Simulation summary

compound; symmetry; case; theory; remark; result
KYIn2Br6; R3, #146; -; DFT-PBEsol; -; "harmonic average of the effective mass of holes over crystal directions 1.377 m0; Hill-averaged shear modulus G_H 3.04 GPa; E_VRH 8.47 GPa; elastic stiffness c11 22.53 GPa; elastic stiffness c12 18.26 GPa"
Pb4SnTe5; Immm, #71; -; DFT (LDA); doubtful; harmonic average of the effective mass of holes over crystal directions 0.055 m0
MgBe3Se4; P63mc, #186; -; DFT (r2SCAN); -; "harmonic average of the effective mass of holes over crystal directions 0.537 m0; maximum phonon frequency at Γ (simulation cell) 527.2 cm⁻¹; mixing energy relative to MgSe and BeSe in the P63mc structure 52.95 meV/atom"
B2NP; P-4m2, #115; +2.4% equibiaxial strain in (001); GFN1-xTB (tight binding); -; "harmonic average of the effective mass of holes over crystal directions 0.422 m0; strain-induced change in total energy 14.47 meV/atom; ⟨σ_∥⟩ (tension positive) 10.48 GPa"
ZnSiN2; I-42d; -; GLLB-SC; -; harmonic average of the effective mass of holes over crystal directions 1.364 m0
YSc2In3S6; C2/m, #12; -; DFT (r2SCAN); -; harmonic average of the effective mass of holes over crystal directions 0.299 m0
RaPdCl6; R-3m, #166; -; DFT (r2SCAN); -; harmonic average of the effective mass of holes over crystal directions 1.597 m0
NaLi2WO3F3; R3; -; AK13; doubtful; harmonic average of the effective mass of holes over crystal directions 5.677 m0